Simulation summary

## gaseous SnHCl⁻, doublet, anion of: chlorohydridotin
ωB97X-D3(BJ) results
zero point energy (ZPE): 0.151 eV

## an isolated pair of neutral Co and Ge atoms, lowest electronic state found
scalar-relativistic r²SCAN results
E_HOMO at R = 0.25 Å: -4.29 eV
E_HOMO at R = 0.3 Å: -4.98 eV
E_HOMO at R = 0.35 Å: -2.01 eV
E_HOMO at R = 0.4 Å: -2.82 eV
E_HOMO at R = 0.45 Å: -2.54 eV
E_HOMO at R = 0.5 Å: -2.30 eV

## alpha-aluminium oxide (space group R-3c), H interstitial defect (H_i), charge -1, no free-carrier scattering, 1e20 defects/cm³, averaged over directions
PBEsol (partly with r²SCAN force constants) + T-matrix and Boltzmann transport results
remark: the same calculation in r2SCAN missed its lab check on dopants that give free carriers; the defect's scattering is probably a little low
200 K lattice thermal conductivity: 56.1 W/(m K)
400 K lattice thermal conductivity: 22.8 W/(m K)
600 K lattice thermal conductivity: 14.9 W/(m K)

## gas-phase dissociative electron attachment e⁻ + Nb(NtBu)Cl2 → NbCl2⁻ + NtBu
B2GP-PLYP-D3(BJ)//ωB97X-D3(BJ) results
remark: not checked against measurements; a ground state's spin is unsure
thermochemical threshold at 0 K: 4.44 eV

## Al2O3/SiO2/(001) Si heterostructure, Si atom (bonded to 4 Si at 2.35 to 2.37 Å; 7.2 Å into the Si from the Si/SiO2 interface at the channel's lower face) in a stack
HSE06 ΔSCF results
remark: atoms' shifts narrowly missed their lab check; one small model of the interface; the frozen core made Si's shifts 12% too large in test molecules
Si 2p binding energy shift relative to the average inside the Si layer: 0.00 eV

## surface decomposition of SiClI3* to SiClI2* + I* on the Si termination of NbSi2(10-12)
rev-vdW-DF2 results
remark: not checked against measurements
reaction energy E_rxn, non-interacting separate adsorbates: -1.64 eV

## the gas-phase dissociation SiH3(NSi2H6)⁺ → SiH3⁺ + NSi2H6
ωB97M-V//ωB97X-D3(BJ) results
remark: not checked against measurements
ΔE_diss(0 K): 3.51 eV

## amorphous oxide with a metal composition of In:Ga:Zn = 1:3:6, Zn atom (bonded to 4 O; 3.21 Å from the defect) at an O vacancy (charge 0; the missing O was bonded to 1 In and 2 Zn; nearest metals Zn at 1.6 Å, Zn at 1.7 Å, In at 1.9 Å, Zn at 3.0 Å and Zn at 3.0 Å)
r2SCAN results
remark: such values missed their lab check; a learned potential made the glass; the sign means little, as η is near 1
⁶⁷Zn NQCC (C_Q): -20.1 MHz
asymmetry parameter η of the electric field gradient tensor: 1

## gas-phase Mo(CO)⁺ production via e⁻ + Mo(CO)2 → Mo(CO)⁺ + CO + 2e⁻
r²SCAN-D4//ωB97X-D3(BJ) results
remark: not checked against measurements; a ground state's spin is unsure
thermochemical threshold at 0 K: 8.65 eV

## amorphous TiO2 with 4.1×10¹⁴ OH/cm², reaction O-[C5H13O2Si]* + Hf(NMe2)4 → O-Hf(NMe2)3* + [C5H13O2Si]NMe2 (Hf(NMe2)4 = tetrakis(dimethylamido)hafnium) at a full inhibitor layer of trimethoxy(propyl)silane (bound by Si(nPr)(OMe)3 + H* → SiC5H13O2* + CH4O; 2.0 per nm²), 1.46 nm² cell
optB88-vdW//r²SCAN+rVV10 results
remark: not checked against measurements; from a constrained structure, not a true saddle; one patch of a glass that a learned potential made
apparent activation energy relative to the separated reactants: -0.29 eV
activation energy from the adsorbed state: 0.94 eV

## the gas-phase dissociative ionization e⁻ + TaOCl3 → TaCl3 + O⁺ + 2 e⁻
ωB97M-V//ωB97X-D3(BJ) results
remark: not checked against measurements; a ground state's spin is unsure; spin-contaminated
thermochemical threshold at 0 K: 21.69 eV

## reaction PFCl2(g) → PCl2(g) + F(g)
ωB97M-V//ωB97X-D3(BJ) results
remark: not checked against measurements
BDE(0 K): 5.06 eV

## 3C-SiC (space group F-43m), Pd on C's site, charge +2
r2SCAN results
onsite force constant Φ_ii of the palladium atom along any direction: 18.1 eV/Å²

## step in which adsorbed H2O and adsorbed I react to give adsorbed HI and adsorbed OH on Mo(321)
r²SCAN+rVV10//rev-vdW-DF2 results
remark: the same calculation in rev-vdW-DF2 missed its lab check
E_TS − E_IS, with the reactants adsorbed separately as the initial state: 0.99 eV

## the reactant complex of the gas-phase reaction MoOF4 + SiH(NH2)3 → MoH(OSi(NH2)3)F4, singlet; second reactant: a molecular model of a hydride on nitride; surface modeled: silicon nitride
PW6B95-D3(BJ)//ωB97X-D3(BJ) results
remark: not checked against measurements
enthalpy relative to the separated reactants at 298 K: -60.0 kJ/mol

## Cd-substituted m-phase Hf0.5Zr0.5O2 (P21/c) with a Cd cation fraction of 3.12% and a compensating O-vacancy fraction of 1.56%, stress-free, one quasi-random Zr16Hf15CdO63 cell
r²SCAN+rVV10 results
mean static relative permittivity at constant strain: 18.3
minimum principal value of the static relative permittivity tensor at fixed strain: 15.2
intermediate principal static κ at fixed strain: 19.3
largest principal static dielectric constant at fixed strain: 20.5

## gas-phase reaction TiCl3(OMe) → TiCl2(OMe) + Cl
a collision-limit estimate on ωB97M-V//PBE0-D3(BJ) results
remark: not checked against measurements
upper limit of log10 k∞ (k∞ in s⁻¹) at 200 °C: -22.5
upper limit of log10 k∞ (k∞ in s⁻¹) at 300 °C: -15.4
upper limit of log10 k∞ (k∞ in s⁻¹) at 400 °C: -10.5

## lanthanum-doped ZrO2 in the polar Pca2_1 phase, La on 6.25% of cation sites with compensating V_O on 1.56% of O sites, (111) film at +2% biaxial strain, one quasi-random Zr30La2O63 cell, single domain, axis 1 the long one and 3 along the polarization as counted from fluorite
r2SCAN results
remark: not checked against measurements
second-order elastic constant C11: 222 GPa
second-order elastic constant C22: 326 GPa
second-order elastic constant C33: 337 GPa
second-order elastic constant C23: 101 GPa
second-order elastic constant C13: 57 GPa
second-order elastic constant C12: 71 GPa

## In-site-doped InAs (F-43m) with 5.6×10²⁰ Mg atoms per cm³ (3.12% of that sublattice), periodic array of neutral dopants, at the undoped r2SCAN+rVV10 lattice, no spin-orbit coupling
TASK on r²SCAN geometries results
remark: not checked against measurements
energy shift of the top of the valence band on doping, with the cores of the host atoms lined up: 0.027 eV
Bloch character retained by the valence band edge: 99 %
Mg character of the VBM: 0.2 %
CBM shift upon doping, with host-core alignment: 0.114 eV
CBM spectral weight: 97 %
Mg character of the CBM: 0.3 %

## aqueous half-reaction [RuO4] + H2O + H⁺ + e⁻ ⇌ [RuO3(OH)(H2O)]
r²SCAN-D4/SMD//B3LYP-D4 with no outer waters results
remark: the same calculation in ωB97M-V/SMD missed its lab check; the method's mean absolute error on like measurements is 0.26 V
E⁰ vs. standard hydrogen electrode: 0.51 V

## C at the coincidence interface of Rh(111) with Ti-terminated TiN(111), one solute atom per 1.00 nm², matched at 16:13 surface cells, rotated by 13.9°, TiN strained by -0.4% and -0.4%
r2SCAN results
remark: not checked against measurements; an idealized interface, with no sites tried inside the TiN; the conductor would break within itself first
ΔE_FS of an interstitial solute, bulk Rh site to Rh fracture surface (negative if bound): -0.79 eV

## SiH2 adsorbed on OH-terminated amorphous HfO2 (6.7 OH nm⁻²), coverage 0.84 per nm², intact
HSE06-D3//r²SCAN+rVV10 results
remark: not checked against measurements; one small patch, and a learned potential made the glass; at best metastable, as a reacted form is lower in r2SCAN+rVV10; a bond of the surface opens
E_slab+ads − E_slab − E_ads,free: -1.05 eV

## Be-Zr co-doped wurtzite AlN with 8.33% Be and 8.33% Zr on the cation sites, stress-free, one quasi-random Al40Be4Zr4N48 cell
r2SCAN results
remark: the same calculation in HSE06 missed its lab check
computed band gap (counting any defect levels): 3.09 eV

## 2H-molybdenum(IV) selenide, In-for-Mo substitution (In_Mo), with the pure elements as reservoirs
rev-vdW-DF2 with HSE06 band edges results
remark: not checked against measurements
defect formation energy E^f for a mid-gap Fermi level: 4.20 eV
stable charge state q at midgap E_F: -1 e

## bare Cu(111), S atom (bonded to H and C, and to Cu of the surface) of intact adsorbed BuSH, coverage 1.14 per nm²
r²SCAN on r²SCAN+rVV10 geometries results
Q_Bader of S (ground state): 0.00 e
atoms-in-molecules (AIM) charge on S with the core vacancy present and its charge counted: -0.13 e
adsorbate Bader electron gain in the core-hole state (overstates charge transfer): 0.61

## amorphous SiO2 with 4.1 OH per nm², reaction O-H* + Hf(MeCp)2Me(OMe) → O-Hf(MeCp)2Me* + MeOH (Hf(MeCp)2Me(OMe) = methoxo(methyl)bis(methylcyclopentadienyl)hafnium), 1.45 nm² cell, gas at 10 Pa
transition-state theory on ωB97M-V//r²SCAN+rVV10 results
remark: r2SCAN+rVV10 missed its lab check on sticking probabilities; one patch of a glass that a learned potential made; the reference surface relaxed to a lower form; the slab has a lower form
log10 of net reaction events per site per second at 150 °C, disregarding competing reactions: 2.5
log10 of net reaction events per site per second at 250 °C, disregarding competing reactions: 2.9
log10 of net reaction events per site per second at 350 °C, disregarding competing reactions: 1.7
log10 of net reaction events per site per second at 450 °C, disregarding competing reactions: 0.8

## diffusion of subsurface O toward the Rh(110) surface, 1.6 O atoms/nm², from its most stable site 2.15 to 4.3 Å deep to that up to 2.15 Å deep
BEEF-vdW + harmonic transition-state theory on rescaled rev-vdW-DF2 geometries and vibrations results
decadic logarithm of the 200 °C rate coefficient in s⁻¹: 2.8
decadic logarithm of the 300 °C rate coefficient in s⁻¹: 4.7
decadic logarithm of the 400 °C rate coefficient in s⁻¹: 5.9

## FeSi-type ruthenium monosilicide, Co interstitial defect (Co_i)
r²SCAN with HSE06 band edges results
remark: an unsure finite-size correction; a lower state may be missing; a charge may not be stable; this method missed its lab check on levels
ZPL (h⁺ capture at q = 0): 0.48 eV
d_FC (hole capture, initial charge state 0): 0.05 eV
emission bandwidth at 300 K for hole capture by a center of charge 0: 0.12 eV

## amorphous In-Ga-Zn oxide (In:Ga:Zn = 1:2:1), In atom (neighbours O at 2.09, 2.11, 2.15, 2.17 and 2.34 Å; nearest metal Ga at 3.04 Å; 4.83 Å from the defect) at an O vacancy holding two H (charge +1; as H2; the missing O was bonded to 1 In, 1 Ga and 1 Zn; nearest metals Ga at 2.0 Å, Zn at 2.0 Å, In at 2.9 Å, Ga at 3.1 Å and Ga at 3.2 Å)
HSE06 on r²SCAN geometries results
remark: not checked against measurements; a learned potential made the glass; this method's Ga and In couplings were 30 to 70% too small in two measured radicals; the isotropic part lacks core polarization; this form is never the stable one in HSE06
a_iso(¹¹⁵In): 107 MHz
¹¹⁵In hyperfine coupling tensor principal component (smallest in magnitude): 105 MHz
¹¹⁵In hyperfine coupling tensor principal component (intermediate in magnitude): 106 MHz
¹¹⁵In HFCC (largest-magnitude principal component): 109 MHz

## β-Si3N4(0001) with OH at 6.0 × 10¹⁴ cm⁻² and NH at 6.0 × 10¹⁴ cm⁻², ordered monolayer of the silanetriol C12H28O3Si (O-H* + R-Si(OH)3 → O-Si(OH)2R* + H2O, R = dodecyl)
rev-vdW-DF2 results
remark: not checked against measurements; the silanes aren't cross-linked; a small difference, which magnifies errors
grafting energy per additional molecule between grafting densities of 2.00 and 4.00 nm⁻² (negative = favourable): -0.8 eV

## tetragonal HfO2:Ti (P42/nmc, Ti at 6.25% of cations), clamped to the polar phase's (111) plane at +2% biaxial strain, in its own lowest orientation, one quasi-random Hf30Ti2O64 cell
PBEsol results
remark: not checked against measurements; the tetragonal cell is distorted, and is tetragonal only on average
orientationally averaged ε_∞: 5.23

## amorphous In-Ga oxide (In:Ga = 1:1), O atom (bonded to 2 In and 1 Ga; 3.62 Å from the defect) at interstitial H (charge -1; as a hydroxyl; nearest metals In at 2.4 Å, Ga at 2.5 Å, In at 2.5 Å, In at 2.7 Å and Ga at 3.0 Å)
r2SCAN results
remark: not checked against measurements; a learned potential made the glass; metals trap two of the electrons, and in HSE06 such forms are almost never as stable as charge +1; includes a lasting rearrangement of the glass; without the cell's charged background, about 0.2 eV higher per unit of positive charge; with the core hole its sign may differ
O 1s XPS binding energy shift (initial-state approximation) referenced to the mean of all O sites in the defect-free film: -0.13 eV
initial-state O 1s core-level binding energy shift relative to the same atom in the defect-free structure: 0.01 eV